amorphous In85Sn15 oxide by r²SCAN with HSE06's shift (remark: a learned potential made the glass) -> refractive index at 633 nm 2.156